Computed values

Q: What does PET-OMat-S (machine-learned potential) give for ZnIn₂Se₂S₂ (Cmm2)?
A: The V/N is 26.5 A^3/atom.

Task: estimate the MACE-MPA-0 (machine-learned potential) result for BaGeN₂ (I4̄2d).
Answer: V/N 16.0 A^3/atom

Task: estimate the PBEsol result for Zn2PAt (I-42d).
Answer: V/N 26.0 A^3/atom

Task: estimate the PET-OMat-S (machine-learned potential) result for InGa₂Sc₃N₆ (Amm2).
Answer: V/N 13.2 A^3/atom